Relaxed structures from a DFT study of a free-standing (001) film of 5 cation layers cut from polar orthorhombic (Pca21) ZrO2; polar axis c, bare, faces named by its polarization as cut

They can include metastable forms, forms that only their symmetry keeps from distorting, and reference structures, such as a clean host or a free molecule. Many lattices were held, and may come from another functional. Learned potentials proposed many of the starting structures, and made any amorphous part.

A film (20 O and 10 Zr atoms), relaxed in r2SCAN+rVV10:
30
Lattice="5.0622 0 0 0 5.2732 0 0 0 26.4" pbc="T T F"
O 2.41 4.347 7.01
O 4.948 1.59 7.223
Zr 3.638 3.074 7.927
Zr 1.156 0.32 8.111
O 2.46 1.728 8.808
O 0.025 4.032 9.04
O 2.567 4.238 9.573
O 0.163 1.238 9.887
Zr 1.47 2.728 10.519
Zr 4.028 5.137 10.828
O 2.508 1.25 11.625
O 0.116 3.636 11.816
O 2.692 3.855 12.005
O 4.92 0.87 12.491
Zr 3.592 2.348 13.19
Zr 1.412 5 13.228
O 2.737 0.769 14.293
O 2.131 3.332 14.346
O 4.706 2.253 14.926
O 0.166 4.849 14.898
Zr 3.963 0.664 16.042
Zr 0.967 3.296 16.048
O 2.434 1.964 16.876
O 2.493 4.61 16.865
O 4.94 1.968 17.514
O 5.044 4.617 17.517
Zr 1.537 0.709 18.333
Zr 3.391 3.346 18.327
O 2.132 2.263 19.39
O 2.794 4.895 19.389

A film (20 O and 10 Zr atoms), relaxed in r2SCAN+rVV10:
30
Lattice="5.0622 0 0 0 5.2732 0 0 0 26.3" pbc="T T F"
O 2.367 1.13 6.994
O 5.005 3.721 7.148
Zr 3.59 2.373 7.95
Zr 1.12 5.062 8.027
O 2.63 3.95 8.787
O 4.927 1.177 8.983
O 2.438 1.282 9.535
O 0.128 3.92 9.807
Zr 3.615 5.116 10.467
Zr 1.041 2.313 10.754
O 2.603 3.636 11.581
O 4.911 0.841 11.752
O 2.34 1.004 11.95
O 0.138 3.322 12.401
Zr 1.473 4.775 13.132
Zr 3.645 2.155 13.151
O 2.317 3.2 14.228
O 2.94 0.489 14.277
O 4.874 2.033 14.837
O 0.378 4.71 14.867
Zr 4.092 0.436 15.98
Zr 1.099 3.073 15.971
O 2.598 1.834 16.8
O 2.6 4.461 16.819
O 0.126 1.67 17.437
O 0.013 4.293 17.425
Zr 1.666 0.369 18.265
Zr 3.525 3.011 18.265
O 2.986 1.394 19.292
O 2.209 4.035 19.306

A film (20 O and 10 Zr atoms), relaxed in r2SCAN+rVV10:
30
Lattice="5.0622 0 0 0 5.2732 0 0 0 26.6" pbc="T T F"
O 2.779 3.298 7.004
O 0.278 0.808 7.165
Zr 1.557 4.596 7.884
Zr 4.067 2.062 8.056
O 2.777 0.644 8.714
O 0.106 3.634 8.959
O 2.609 3.456 9.625
O 5.002 1.193 9.871
Zr 3.718 4.949 10.5
Zr 1.171 2.516 10.786
O 2.485 1.007 11.406
O 0.103 4.07 11.701
O 2.639 3.817 12.249
O 0.262 1.602 12.538
Zr 1.585 0.108 13.171
Zr 4.093 2.933 13.454
O 2.776 1.447 14.131
O 0.164 4.42 14.352
O 2.687 4.229 14.928
O 0.007 1.894 15.15
Zr 3.824 0.505 15.905
Zr 1.277 3.216 16.007
O 2.407 1.67 16.797
O 4.878 4.296 16.922
O 4.729 1.393 17.832
O 2.181 4.06 17.811
Zr 3.306 2.558 18.655
Zr 0.738 5.189 18.714
O 2.088 1.282 19.538
O 4.594 3.893 19.596
